Relaxed structures from a DFT study of these cases:
- an O vacancy with 2 N in place of 2 O beside it near the interface of amorphous SiO2 on amorphous InGaZnO4 (model 2)
- an O vacancy near the interface of amorphous SiO2 on amorphous InGaZnO4 (model 2)

They can include metastable forms and reference structures, such as a clean host or a free molecule. Learned potentials proposed many of the starting structures, and made any amorphous part.

A periodic cell (Ga20In20N2O147Si35Zn20, charge +5, net moment 1 μB), relaxed in r2SCAN:
244
Lattice="11 0 0 0 11 0 0 0 26.7144" pbc="T T T"
In 8.29 5.693 0.014
In 0.028 9.072 0.097
Zn 9.01 1.084 0.159
O 7.032 1.36 0.212
O 1.374 6.933 0.172
O 3.652 9.169 0.168
Zn 10.715 3.432 0.55
O 7.265 3.859 0.511
O 6.619 6.841 0.69
O 6.843 9.423 0.882
O 9.751 10.546 1.015
Zn 5.927 0.087 1.103
Ga 2.586 10.584 1.114
Zn 2.876 7.732 1.207
O 9.906 7.812 1.376
Zn 2.401 2.573 1.655
Zn 0.013 6.256 1.67
O 3.855 6.275 1.843
O 1.536 9.144 1.806
O 4.22 0.109 1.883
O 9.632 2.447 1.909
O 0.951 4.277 1.98
O 1.596 0.89 2.139
O 9.062 5.326 2.114
In 8.54 9.178 2.205
Zn 10.546 0.676 2.45
In 7.86 3.411 2.551
In 5.715 6.618 2.555
O 3.42 3.323 3.035
In 2.692 5.259 3.239
O 6.589 1.991 3.357
O 1.009 6.788 3.449
O 7.502 7.598 3.361
Ga 4.511 10.218 3.529
In 10.926 3.474 3.629
O 6.692 5.046 3.617
Ga 1.571 8.608 3.61
O 6.339 10.167 3.604
O 8.922 10.73 3.577
O 3.485 8.672 3.66
Ga 8.473 5.959 3.789
Zn 4.766 2.317 3.93
Zn 1.91 0.814 4.198
O 0.168 1.589 4.287
Ga 7.327 0.614 4.393
O 3.79 0.586 4.546
O 9.132 4.053 4.464
O 4.253 6.155 4.588
O 0.892 9.984 4.647
Zn 6.878 8.694 4.915
O 1.524 4.536 5.029
Zn 10.088 0.096 5.145
Ga 5.704 5.119 5.289
O 9.318 6.532 5.413
Ga 3.754 7.759 5.462
O 4.617 3.555 5.64
In 0.417 6.36 5.593
O 8.591 1.261 5.672
O 1.871 7.88 5.731
O 5.002 9.108 5.8
O 6.536 6.788 5.947
O 6.138 0.867 6.048
Ga 2.788 3.598 6.093
O 8.077 9.524 6.189
O 2.359 1.839 6.366
O 7.027 4.323 6.44
In 8.839 3.14 6.452
Ga 1.099 9.515 6.528
In 4.27 0.085 6.593
Ga 8.022 6.032 6.782
O 10.96 10.967 6.943
Zn 5.955 2.62 7.015
Zn 7.68 0.272 7.249
O 3.995 7.168 7.333
Zn 5.868 8.085 7.34
Ga 0.843 1.486 7.363
O 10.71 2.939 7.377
O 10.743 8.396 7.475
O 2.655 10.012 7.466
Ga 8.946 8.815 7.594
O 0.865 6.043 7.664
O 2.899 4.272 7.864
O 9.085 5.07 7.987
O 7.699 2.173 8.145
Ga 2.701 6.102 8.068
O 4.683 1.587 8.242
Zn 10.996 4.516 8.346
O 7.813 7.382 8.266
O 5.543 9.786 8.513
Zn 3.194 2.612 8.897
O 8.294 10.017 8.876
In 3.612 8.914 8.992
O 1.553 1.571 9.091
Ga 0.439 7.735 9.099
N 6.237 4.886 9.155
N 5.17 5.12 9.223
O 2.232 7.336 9.446
Ga 8.66 5.843 9.66
Ga 8.268 2.559 9.84
In 5.355 0.504 9.871
O 5.011 7.615 9.984
O 10.201 6.803 10.063
In 6.93 8.627 10.129
Zn 9.685 10.501 10.118
O 9.699 1.443 10.246
O 0.275 9.355 10.17
Ga 0.422 2.05 10.429
O 8.961 4.155 10.54
O 0.931 3.863 10.693
O 3.575 10.439 10.659
O 6.712 2.053 10.834
O 3.945 2.999 10.773
O 7.705 6.739 11.024
O 6.097 10.249 11.379
Ga 2.598 4.037 11.521
Ga 4.2 7.171 11.539
O 8.685 9.384 11.536
In 1.652 10.174 11.455
Ga 5.524 3.143 11.758
O 0.915 1.118 11.925
Zn 10.402 4.572 11.866
In 9.835 7.741 12.025
O 3.368 5.635 12.116
O 2.865 8.317 12.191
O 0.002 6.187 12.67
O 5.557 7.874 12.659
In 4.368 9.728 12.795
In 6.928 6.204 12.92
In 7.484 10.332 12.898
Zn 1.567 7.129 13.11
O 0.427 8.977 13.121
O 2.634 3.429 13.249
O 5.915 2.382 13.529
Zn 7.858 2.652 13.461
O 8.308 4.609 13.511
O 10.536 3.46 13.642
O 2.421 10.642 13.58
O 8.7 0.853 13.692
In 1.137 2.025 13.759
O 8.466 7.382 13.774
O 5.708 10.803 14.058
In 3.479 5.001 14.273
Si 1.155 9.871 14.273
O 5.409 5.9 14.454
Si 9.489 4.22 14.638
O 0.051 0.04 14.697
Si 5.556 1.292 14.745
O 2.228 6.543 14.949
O 8.689 9.622 14.871
Si 9.439 0.077 14.958
Si 8.285 8.055 15.235
O 4.073 1.528 15.282
O 8.595 3.064 15.41
O 4.143 8.181 15.404
O 1.617 2.503 15.634
Si 5.362 7.11 15.598
O 6.711 7.973 15.59
O 1.591 9.016 15.55
O 10.022 5.212 15.77
O 6.654 1.473 15.915
Si 2.618 7.818 15.929
Si 3.088 2.443 16.205
O 3.833 3.986 16.173
O 9.14 0.736 16.378
Si 8.09 1.961 16.511
O 9.098 7.47 16.472
O 5.042 6.254 16.928
Si 9.493 6.015 17.114
Si 4.679 4.754 17.424
O 2.585 7.618 17.502
O 3.075 1.978 17.709
O 6.013 3.924 17.691
O 8.24 5.223 17.762
O 8.131 2.566 17.974
O 10.592 6.255 18.233
Si 7.453 3.971 18.45
O 0.688 0.872 18.467
O 3.738 4.772 18.694
Si 1.968 1.827 18.884
Si 2.644 7.979 19.103
O 1.402 3.264 19.338
O 9.824 9.851 19.318
O 3.026 9.523 19.353
Si 10.84 0.098 19.637
O 1.228 7.572 19.734
Si 10.928 6.632 19.795
O 3.746 7.084 19.846
O 2.867 1.119 20.024
O 7.358 3.978 20.039
Si 3.849 5.512 20.154
O 9.949 1.191 20.459
O 9.783 7.51 20.522
Si 2.578 10.599 20.497
O 0.152 5.232 20.58
O 0.982 10.479 20.614
Si 1.291 4.085 20.733
Si 9.325 9.053 20.691
O 5.285 5.32 20.796
O 2.683 4.861 21.048
O 7.744 9.065 21.069
Si 6.534 4.494 21.355
Si 9.412 0.64 21.898
O 1.029 2.981 21.886
O 9.87 10.037 21.921
O 3.247 10.389 21.919
O 7.792 0.552 22.031
O 7.474 5.481 22.177
O 5.954 3.279 22.25
Si 7.282 10.011 22.33
O 5.699 9.827 22.423
O 10.057 1.594 23.032
Si 4.411 10.59 22.991
Si 0.49 2.323 23.244
O 4.853 1.11 23.285
O 8.887 7.374 23.404
O 9.684 4.966 23.463
Si 8.313 5.854 23.492
Si 5.354 2.603 23.571
O 7.894 9.705 23.819
O 1.408 1.226 24.048
O 4.013 3.34 24.194
O 0.526 3.489 24.371
Si 8.921 8.614 24.432
O 3.85 9.934 24.361
O 0.968 6.032 24.456
Si 10.812 4.907 24.58
O 6.49 2.693 24.751
O 7.518 5.563 24.846
O 10.356 9.13 24.902
O 3.187 7.374 25.012
O 5.614 8.344 25.403
Si 4.038 8.712 25.369
Si 2.112 6.297 25.559
Si 1.217 1.233 25.659
Si 3.524 3.451 25.717
O 8.211 8.055 25.839
O 2.853 4.893 25.993
O 10.227 4.939 26.14
O 10.781 1.766 26.227
O 2.392 2.326 26.289
O 1.539 10.775 26.289
Si 6.393 2.786 26.36
Si 6.747 8.21 26.512
O 4.795 3.056 26.695

A periodic cell (Ga20In20N2O147Si35Zn20, charge +6), relaxed in r2SCAN:
244
Lattice="11 0 0 0 11 0 0 0 26.7144" pbc="T T T"
Zn 8.989 0.977 0.136
In 8.405 5.758 0.058
O 1.465 6.93 0.087
O 3.63 9.085 0.109
O 7.032 1.345 0.266
Zn 10.635 3.335 0.454
O 7.258 3.881 0.505
O 6.665 6.856 0.631
O 9.885 7.503 0.946
O 6.868 9.393 0.916
O 9.823 10.44 0.976
Ga 2.664 10.503 1.081
Zn 5.973 0.065 1.231
Zn 2.92 7.696 1.237
Zn 2.349 2.638 1.493
Zn 0.115 6.134 1.536
O 1.484 9.11 1.749
O 9.563 2.332 1.822
O 3.872 6.194 1.826
O 0.882 4.211 1.884
In 8.711 8.913 1.944
O 1.718 0.886 2.017
O 4.277 10.854 1.973
Zn 10.757 0.618 2.199
O 9.044 5.212 2.169
In 7.813 3.35 2.498
In 5.738 6.575 2.476
O 3.31 3.335 2.935
In 2.639 5.258 3.233
O 7.527 7.487 3.259
O 6.481 2.027 3.388
O 0.935 6.74 3.37
In 10.836 3.415 3.531
O 6.597 5.009 3.642
O 3.437 8.505 3.566
Ga 1.514 8.573 3.566
Ga 4.528 10.037 3.705
O 6.408 10.214 3.744
Zn 4.633 2.371 3.821
Ga 8.391 5.838 3.814
O 9.345 9.696 3.76
O 0.088 1.466 4.04
Zn 1.919 0.801 4.068
O 3.816 0.622 4.459
O 9.061 3.934 4.457
Ga 6.91 0.75 4.64
Zn 7.754 8.911 4.558
O 1.117 10.029 4.636
O 4.075 6.057 4.667
Zn 10.082 0.025 4.952
O 1.392 4.437 4.95
Ga 5.563 5.076 5.304
O 9.174 6.465 5.439
In 0.285 6.245 5.537
Ga 3.588 7.679 5.473
O 8.479 1.083 5.58
O 4.476 3.473 5.61
O 1.684 7.805 5.682
O 4.604 9.25 5.704
Ga 2.657 3.541 6.051
O 6.349 6.707 6.078
O 5.997 0.833 6.282
O 2.205 1.755 6.276
In 8.707 3.039 6.393
O 6.884 4.18 6.395
O 7.819 9.354 6.4
In 3.92 0.245 6.526
Ga 1.067 9.487 6.495
Ga 7.847 5.988 6.82
Zn 6.048 8.542 6.764
O 10.847 10.917 6.821
Zn 5.816 2.648 7.118
Ga 0.706 1.427 7.347
O 10.578 2.866 7.278
O 3.742 7.065 7.318
Zn 7.665 0.283 7.388
O 2.551 9.969 7.522
O 0.632 5.87 7.596
O 10.779 8.433 7.615
Ga 8.998 8.804 7.677
O 2.789 4.202 7.811
O 8.836 4.962 7.969
Ga 2.424 5.996 8.03
O 4.495 1.585 8.24
O 7.708 2.148 8.271
Zn 10.736 4.4 8.395
O 7.953 7.335 8.381
O 5.607 9.549 8.523
In 3.611 8.589 8.812
O 8.357 10.075 8.869
O 1.475 1.592 9.044
Zn 3.092 2.69 8.981
N 6.028 4.908 9.137
N 4.972 5.147 9.294
Ga 0.373 7.834 9.275
O 2.085 7.209 9.48
Ga 8.69 5.837 9.641
In 4.921 0.184 9.664
Ga 8.501 2.681 9.848
In 6.931 8.412 9.94
O 9.635 4.197 10.219
O 10.071 6.933 10.161
O 5.002 7.618 10.205
Zn 9.577 10.563 10.254
O 9.802 1.469 10.419
O 3.354 10.079 10.378
Ga 0.562 2.062 10.537
O 0.114 9.314 10.524
O 4.147 2.937 10.766
O 1.314 3.813 10.823
O 7.552 6.448 11.035
O 7.342 3.031 11.279
O 5.985 0.546 11.37
O 8.308 9.316 11.453
Ga 5.657 2.362 11.635
Ga 2.981 4.122 11.594
In 1.727 10.085 11.614
Zn 10.809 4.714 11.786
Ga 4.303 7.537 11.842
O 1.134 1.083 11.98
In 9.838 7.938 12.068
O 3.688 5.767 12.231
O 2.882 8.435 12.64
O 0.035 6.355 12.666
O 5.574 8.672 12.8
In 7.05 10.287 12.779
In 7.172 5.907 12.967
Zn 8.04 2.571 13.079
O 2.844 3.492 13.303
O 0.387 9.078 13.308
Zn 1.498 7.221 13.375
O 5.878 2.58 13.478
O 10.696 3.543 13.52
O 8.506 0.752 13.614
In 1.292 2.107 13.767
O 8.311 4.391 13.787
O 8.48 7.285 13.757
In 4.125 9.739 13.927
O 2.305 10.802 13.963
O 5.727 0.032 14.281
In 3.597 5.089 14.323
O 5.495 6.165 14.324
Si 0.994 9.977 14.522
Si 9.677 4.077 14.691
O 8.777 9.519 14.718
Si 5.605 1.602 14.769
Si 9.241 0.056 14.924
O 10.888 0.135 14.861
O 2.307 6.575 15.105
Si 8.34 8.036 15.195
O 4.097 1.679 15.312
O 9.203 2.77 15.523
O 4.161 8.285 15.535
O 1.652 2.705 15.638
Si 5.465 7.21 15.614
O 6.771 8.11 15.624
O 10.148 5.188 15.75
O 1.56 9.023 15.707
O 6.684 2.025 15.872
Si 2.6 7.837 16.108
Si 3.112 2.588 16.233
O 3.931 4.091 16.213
O 8.72 0.483 16.38
O 9.151 7.426 16.416
Si 8.174 2 16.526
O 5.134 6.299 16.877
Si 9.598 5.994 17.081
Si 4.745 4.839 17.491
O 3.081 2.067 17.715
O 8.345 5.216 17.742
O 2.704 7.645 17.658
O 6.059 4.037 17.858
O 8.19 2.599 17.994
O 10.697 6.291 18.194
O 0.7 0.899 18.412
Si 7.554 4.008 18.504
O 3.716 4.93 18.683
Si 1.952 1.876 18.864
O 9.85 9.858 19.232
O 1.37 3.306 19.311
Si 2.696 8.012 19.273
O 3.084 9.556 19.468
Si 10.838 0.12 19.576
Si 10.948 6.657 19.78
O 1.243 7.612 19.805
O 2.857 1.181 20.002
O 3.768 7.111 20.048
O 7.522 4.043 20.096
Si 3.864 5.512 20.217
O 9.925 1.21 20.373
O 9.755 7.519 20.438
Si 2.567 10.684 20.532
O 0.16 5.263 20.577
Si 9.302 9.065 20.591
O 0.973 10.534 20.582
Si 1.275 4.093 20.727
O 5.314 5.215 20.768
O 7.713 9.077 20.936
O 2.69 4.821 21.065
Si 6.606 4.492 21.377
Si 9.363 0.649 21.8
O 9.829 10.049 21.824
O 7.742 0.566 21.882
O 0.989 2.972 21.854
O 3.187 10.554 21.981
O 6.078 3.237 22.248
O 7.43 5.542 22.243
Si 7.231 10.026 22.189
O 5.644 9.825 22.28
O 10.002 1.576 22.96
Si 4.428 10.608 22.979
Si 0.442 2.281 23.195
O 4.98 1.074 23.345
O 9.693 5.003 23.439
O 8.917 7.429 23.372
Si 8.339 5.916 23.512
Si 5.461 2.582 23.57
O 7.847 9.75 23.679
O 1.365 1.172 23.976
O 4.101 3.328 24.141
O 0.468 3.425 24.343
Si 8.899 8.715 24.343
O 3.868 9.914 24.326
O 1.01 5.97 24.408
Si 10.824 4.876 24.545
O 6.576 2.695 24.768
O 10.331 9.271 24.801
O 7.604 5.653 24.903
O 3.234 7.326 24.891
Si 4.044 8.672 25.307
O 5.621 8.343 25.361
Si 2.18 6.254 25.479
Si 1.239 1.163 25.589
Si 3.567 3.41 25.649
O 8.194 8.235 25.765
O 2.904 4.853 25.939
O 10.275 4.899 26.118
O 10.804 1.646 26.217
O 2.405 2.294 26.177
O 1.608 10.719 26.229
Si 6.418 2.773 26.369
Si 6.751 8.24 26.467
In 0.146 8.972 26.629
O 4.804 3 26.664

A periodic cell (Ga20In20N2O147Si35Zn20, charge +4), relaxed in r2SCAN:
244
Lattice="11 0 0 0 11 0 0 0 26.7144" pbc="T T T"
In 8.28 5.695 -0.001
In 0.04 9.099 0.112
Zn 9.022 1.128 0.213
O 1.376 6.945 0.183
O 3.656 9.187 0.184
O 7.035 1.366 0.25
O 7.272 3.865 0.509
Zn 10.726 3.458 0.564
O 6.611 6.848 0.692
O 6.873 9.439 0.882
O 9.772 10.573 1.027
Ga 2.599 10.604 1.145
Zn 5.966 0.101 1.204
Zn 2.872 7.754 1.228
O 9.918 7.849 1.394
Zn 2.413 2.586 1.683
Zn 0.009 6.285 1.689
O 3.856 6.287 1.83
O 1.543 9.163 1.823
O 4.229 0.119 1.919
O 9.627 2.462 1.898
O 0.96 4.288 1.988
O 9.069 5.354 2.095
O 1.617 0.908 2.167
In 8.556 9.209 2.223
Zn 10.572 0.698 2.473
In 7.87 3.434 2.562
In 5.709 6.643 2.567
O 3.436 3.348 3.05
In 2.697 5.285 3.241
O 6.591 2.012 3.356
O 7.504 7.626 3.355
O 1.01 6.81 3.45
O 6.706 5.067 3.605
Ga 1.575 8.629 3.634
Ga 4.522 10.235 3.573
O 6.356 10.205 3.59
O 8.933 10.774 3.576
In 10.948 3.506 3.655
O 3.493 8.687 3.661
Ga 8.481 5.988 3.777
Zn 4.771 2.33 3.964
Zn 1.929 0.861 4.271
O 0.165 1.61 4.277
Ga 7.345 0.649 4.408
O 9.146 4.093 4.455
O 3.818 0.599 4.597
O 4.278 6.182 4.555
O 0.897 10.017 4.656
Zn 6.904 8.721 4.925
O 1.53 4.577 5.029
Zn 10.084 0.119 5.164
Ga 5.72 5.144 5.283
O 9.321 6.573 5.394
Ga 3.769 7.774 5.456
O 4.626 3.591 5.648
In 0.412 6.392 5.622
O 8.616 1.33 5.665
O 1.879 7.907 5.716
O 5.033 9.121 5.78
O 6.54 6.815 5.918
O 6.172 0.901 6.051
Ga 2.793 3.636 6.102
O 8.14 9.603 6.134
O 2.321 1.885 6.3
O 7.046 4.358 6.431
In 8.867 3.198 6.473
Ga 1.105 9.553 6.534
In 4.345 0.07 6.652
Ga 8.026 6.084 6.771
O 10.973 0.013 6.952
Zn 5.973 2.657 7.026
Zn 7.718 0.334 7.26
O 4.014 7.169 7.295
Ga 0.855 1.539 7.365
O 10.732 3.003 7.396
Zn 5.846 8.092 7.363
O 10.741 8.414 7.433
O 2.668 10.035 7.454
Ga 8.947 8.868 7.567
O 0.867 6.061 7.677
O 2.903 4.315 7.86
O 9.109 5.141 7.967
O 7.723 2.22 8.142
Ga 2.706 6.149 8.061
O 4.693 1.642 8.242
O 7.778 7.462 8.205
Zn 0.026 4.54 8.455
O 5.49 9.879 8.482
Zn 3.236 2.695 8.942
O 8.29 10.056 8.857
In 3.6 9.005 9.043
O 1.595 1.631 9.072
N 6.269 4.948 9.089
N 5.202 5.189 9.12
Ga 0.442 7.796 9.086
O 2.242 7.398 9.417
Ga 8.703 5.859 9.656
In 5.358 0.623 9.932
Ga 8.273 2.58 9.855
O 4.997 7.657 9.965
O 0.329 9.464 10.039
O 10.221 6.859 10.054
In 6.935 8.643 10.125
Zn 9.681 10.508 10.127
O 9.707 1.455 10.231
Ga 0.436 2.055 10.409
O 9.032 4.171 10.5
O 0.93 3.877 10.67
O 3.575 10.515 10.699
O 6.702 2.174 10.83
O 4.028 3.148 10.757
O 7.732 6.76 10.979
O 6.118 10.271 11.34
Ga 2.607 4.053 11.511
Ga 4.183 7.184 11.532
O 8.698 9.368 11.524
In 1.624 10.158 11.462
Ga 5.656 3.478 11.754
O 0.924 1.11 11.891
Zn 10.395 4.5 11.93
O 3.198 5.724 12.124
In 9.697 7.638 12.069
O 2.836 8.358 12.15
O 5.532 7.874 12.639
O 10.946 6.151 12.692
In 6.779 5.905 12.763
In 4.355 9.734 12.766
In 7.447 10.238 12.91
Zn 1.551 7.082 13.026
O 0.392 8.945 13.081
O 2.648 3.41 13.23
O 5.907 2.367 13.521
Zn 7.83 2.584 13.478
O 8.396 4.481 13.538
O 2.348 10.65 13.606
O 8.643 0.768 13.713
O 10.629 3.369 13.654
O 8.263 7.238 13.713
In 1.219 1.931 13.751
O 5.676 10.778 14.047
In 3.435 4.986 14.276
Si 1.091 9.825 14.261
O 5.325 5.899 14.469
Si 5.547 1.287 14.71
Si 9.562 4.084 14.659
O 10.988 10.976 14.71
O 8.674 9.485 14.796
O 2.171 6.519 14.929
Si 9.379 10.968 14.959
Si 8.193 7.929 15.171
O 4.065 1.51 15.271
O 8.692 2.923 15.448
O 4.082 8.166 15.422
O 1.523 8.975 15.543
O 1.615 2.456 15.638
Si 5.303 7.095 15.603
O 6.649 7.963 15.635
O 10.088 5.085 15.795
O 6.627 1.442 15.909
Si 2.556 7.784 15.913
Si 3.088 2.413 16.205
O 3.799 3.966 16.19
O 9.043 0.558 16.405
O 9.052 7.333 16.374
Si 8.075 1.855 16.52
O 4.997 6.243 16.951
Si 9.506 5.931 17.08
Si 4.681 4.726 17.413
O 2.515 7.582 17.492
O 6.031 3.9 17.609
O 3.08 1.935 17.71
O 8.286 5.124 17.77
O 8.092 2.468 17.987
O 10.575 6.274 18.211
Si 7.441 3.899 18.422
O 0.686 0.845 18.474
O 3.807 4.691 18.734
Si 1.973 1.795 18.881
Si 2.621 7.943 19.084
O 1.409 3.235 19.332
O 3.012 9.485 19.346
O 9.819 9.831 19.332
Si 10.841 0.074 19.645
Si 10.909 6.612 19.778
O 3.74 7.047 19.802
O 1.219 7.54 19.755
O 2.866 1.085 20.026
O 7.277 3.943 20.008
Si 3.854 5.487 20.162
O 9.958 1.171 20.473
O 0.126 5.197 20.545
O 9.773 7.489 20.527
Si 2.578 10.563 20.493
O 0.982 10.449 20.621
Si 1.278 4.067 20.719
Si 9.323 9.032 20.704
O 5.258 5.337 20.885
O 2.659 4.859 21.037
O 7.744 9.053 21.09
Si 6.523 4.478 21.355
Si 9.424 0.622 21.913
O 1.024 2.969 21.881
O 9.874 10.017 21.935
O 3.258 10.355 21.912
O 7.804 0.541 22.049
O 7.518 5.443 22.144
O 5.966 3.265 22.269
O 5.708 9.826 22.449
Si 7.29 10.002 22.352
O 10.071 1.579 23.044
Si 4.406 10.583 22.997
O 4.831 1.11 23.279
Si 0.5 2.32 23.251
O 8.88 7.367 23.398
O 9.713 4.974 23.451
Si 8.327 5.837 23.474
Si 5.353 2.593 23.586
O 7.906 9.695 23.838
O 1.421 1.231 24.063
O 4.021 3.344 24.209
O 0.543 3.496 24.366
Si 8.929 8.595 24.442
O 3.841 9.936 24.367
O 0.985 6.038 24.465
Si 10.828 4.914 24.581
O 6.485 2.659 24.77
O 7.524 5.535 24.82
O 10.366 9.099 24.913
O 3.199 7.383 25.032
O 5.623 8.368 25.415
Si 4.043 8.726 25.39
Si 2.12 6.309 25.577
Si 1.228 1.249 25.677
Si 3.532 3.461 25.734
O 8.212 8.026 25.841
O 2.861 4.902 26.004
O 10.226 4.947 26.131
O 10.795 1.79 26.236
O 2.403 2.338 26.302
O 1.549 10.793 26.31
Si 6.396 2.779 26.379
Si 6.755 8.222 26.526
O 4.802 3.07 26.711

A periodic cell (Ga20In20N2O147Si35Zn20, charge +5, net moment 1 μB), relaxed in r2SCAN:
244
Lattice="11 0 0 0 11 0 0 0 26.7144" pbc="T T T"
In 8.403 5.765 0.053
O 1.475 6.93 0.087
O 3.639 9.08 0.115
Zn 9.011 0.993 0.155
O 7.052 1.344 0.273
Zn 10.649 3.34 0.467
O 7.28 3.876 0.495
O 6.657 6.856 0.646
O 9.906 7.514 0.949
O 6.891 9.403 0.903
O 9.847 10.444 0.964
Ga 2.681 10.502 1.089
Zn 2.934 7.691 1.246
Zn 6.016 0.077 1.282
Zn 2.36 2.626 1.498
Zn 0.124 6.132 1.543
O 9.579 2.326 1.829
O 3.89 6.181 1.799
O 1.505 9.107 1.756
O 0.901 4.197 1.881
In 8.73 8.926 1.935
O 1.73 0.879 2.023
O 4.296 10.864 1.969
O 9.071 5.226 2.144
Zn 10.765 0.594 2.231
In 7.842 3.366 2.499
In 5.732 6.591 2.513
O 3.361 3.336 2.901
In 2.679 5.249 3.224
O 7.548 7.509 3.247
O 6.512 2.036 3.376
O 0.973 6.729 3.351
In 10.877 3.412 3.548
O 3.492 8.506 3.533
O 6.647 5.016 3.63
Ga 1.567 8.559 3.575
O 9.364 9.757 3.731
Ga 4.568 10.046 3.703
O 6.45 10.25 3.704
Zn 4.662 2.375 3.822
Ga 8.429 5.861 3.79
O 0.12 1.465 4.047
Zn 1.952 0.799 4.079
O 3.851 0.626 4.458
O 9.103 3.96 4.452
Zn 7.788 8.936 4.54
Ga 6.957 0.77 4.637
O 4.17 6.082 4.607
O 1.148 10.025 4.625
O 1.452 4.431 4.93
Zn 10.108 0.038 4.976
Ga 5.621 5.078 5.303
O 9.229 6.509 5.387
In 0.331 6.248 5.525
Ga 3.663 7.679 5.464
O 8.519 1.125 5.578
O 4.512 3.484 5.587
O 1.758 7.798 5.629
O 4.674 9.254 5.668
O 6.41 6.73 6.042
Ga 2.699 3.536 6.061
O 6.039 0.84 6.274
O 2.244 1.75 6.264
In 8.755 3.083 6.411
O 6.913 4.195 6.404
O 7.876 9.39 6.372
In 3.966 0.248 6.529
Ga 1.122 9.479 6.478
Ga 7.92 6.044 6.79
Zn 6.113 8.562 6.761
O 10.896 10.91 6.82
Zn 5.862 2.655 7.127
O 10.638 2.868 7.258
O 3.813 7.06 7.293
Zn 7.718 0.314 7.391
Ga 0.751 1.422 7.353
O 0.716 5.813 7.533
O 10.837 8.393 7.532
O 2.616 9.94 7.49
Ga 9.072 8.85 7.649
O 2.881 4.203 7.808
O 8.935 4.996 7.892
Ga 2.483 5.997 8.007
O 4.543 1.585 8.239
O 7.752 2.178 8.259
O 8.028 7.365 8.321
Zn 10.819 4.385 8.409
O 5.661 9.527 8.519
In 3.68 8.569 8.83
O 8.416 10.099 8.844
O 1.529 1.61 9.033
Zn 3.15 2.702 9.004
N 6.173 4.948 9.176
N 5.104 5.162 9.278
Ga 0.453 7.936 9.255
O 2.136 7.218 9.428
Ga 8.815 5.886 9.572
In 4.961 0.171 9.663
Ga 8.535 2.691 9.854
In 6.987 8.393 9.937
O 10.21 6.958 10.112
O 9.664 4.215 10.176
O 5.053 7.612 10.262
O 0.223 9.46 10.332
O 3.383 10.078 10.344
Zn 9.603 10.563 10.283
O 9.839 1.482 10.415
Ga 0.604 2.043 10.535
O 4.159 3.007 10.759
O 1.304 3.807 10.817
O 7.805 6.578 11.02
O 7.367 3.018 11.264
O 5.986 0.579 11.367
O 8.32 9.355 11.449
Ga 5.662 2.403 11.627
Ga 2.958 4.145 11.611
In 1.742 10.067 11.591
Zn 10.793 4.66 11.819
Ga 4.33 7.526 11.907
O 1.202 1.074 11.967
In 9.587 7.731 12.074
O 3.455 5.846 12.245
O 2.874 8.469 12.637
O 10.933 6.31 12.715
O 5.524 8.728 12.846
In 7.001 10.283 12.782
In 6.981 5.728 12.874
Zn 8.027 2.566 13.092
O 0.35 9.078 13.224
O 2.855 3.474 13.31
Zn 1.448 7.233 13.261
O 5.877 2.577 13.466
O 10.741 3.499 13.543
O 8.439 0.733 13.615
In 1.325 2.062 13.782
O 8.37 4.361 13.762
O 8.238 7.206 13.756
In 4.071 9.754 13.988
O 2.238 10.807 14.03
O 5.679 0.05 14.3
In 3.469 5.122 14.35
O 5.253 6.233 14.442
Si 0.902 9.949 14.485
Si 9.696 4.043 14.694
O 8.652 9.469 14.688
O 10.788 0.09 14.834
Si 5.585 1.623 14.765
Si 9.152 -0.001 14.911
O 2.167 6.608 15.088
Si 8.172 7.986 15.175
O 4.084 1.733 15.321
O 9.223 2.746 15.555
O 4.016 8.344 15.634
O 1.626 2.71 15.654
Si 5.311 7.247 15.716
O 6.635 8.13 15.697
O 1.391 9.017 15.719
O 10.15 5.163 15.761
O 6.673 2.052 15.857
Si 2.442 7.846 16.112
Si 3.085 2.611 16.254
O 3.848 4.132 16.266
O 8.649 0.448 16.371
O 9.039 7.383 16.37
Si 8.158 1.985 16.518
O 5.035 6.366 17.025
Si 9.553 5.987 17.051
Si 4.693 4.858 17.526
O 3.057 2.037 17.72
O 8.333 5.186 17.747
O 2.527 7.609 17.664
O 6.026 4.048 17.806
O 8.14 2.572 17.998
O 10.635 6.341 18.176
O 0.671 0.889 18.438
Si 7.506 3.992 18.478
O 3.712 4.848 18.765
Si 1.935 1.86 18.871
O 1.358 3.292 19.319
Si 2.609 7.986 19.266
O 9.827 9.849 19.256
O 3.007 9.531 19.456
Si 10.809 0.116 19.6
Si 10.88 6.644 19.77
O 1.18 7.589 19.868
O 2.837 1.159 20.012
O 3.711 7.097 20.017
O 7.425 4.048 20.07
Si 3.814 5.509 20.26
O 9.888 1.199 20.4
O 9.691 7.502 20.448
O 0.081 5.229 20.538
Si 2.534 10.662 20.535
Si 9.268 9.054 20.606
O 0.938 10.542 20.62
Si 1.222 4.09 20.723
O 5.245 5.252 20.888
O 7.68 9.08 20.954
O 2.61 4.85 21.097
Si 6.566 4.495 21.384
Si 9.342 0.636 21.83
O 0.942 2.962 21.849
O 9.798 10.032 21.846
O 7.721 0.559 21.929
O 3.177 10.514 21.974
O 7.446 5.515 22.233
Si 7.216 10.015 22.221
O 6.074 3.22 22.251
O 5.632 9.809 22.316
O 9.993 1.555 22.99
Si 4.405 10.597 22.984
Si 0.431 2.272 23.203
O 4.944 1.071 23.336
O 9.709 4.999 23.437
O 8.91 7.414 23.371
Si 8.344 5.896 23.507
Si 5.455 2.568 23.572
O 7.838 9.727 23.708
O 1.369 1.169 23.977
O 4.108 3.332 24.148
O 0.477 3.421 24.345
O 3.849 9.911 24.337
O 1.022 5.965 24.411
Si 8.899 8.691 24.354
Si 10.835 4.873 24.549
O 6.575 2.665 24.767
O 10.332 9.244 24.808
O 7.607 5.624 24.895
O 3.248 7.319 24.895
Si 4.049 8.669 25.314
O 5.628 8.351 25.363
Si 2.191 6.25 25.485
Si 1.251 1.163 25.593
Si 3.58 3.408 25.658
O 8.197 8.19 25.77
O 2.911 4.848 25.946
O 10.279 4.899 26.117
O 10.82 1.655 26.217
O 2.422 2.288 26.177
O 1.62 10.718 26.232
Si 6.434 2.766 26.371
Si 6.752 8.235 26.477
In 0.168 8.973 26.634
O 4.821 3.001 26.666
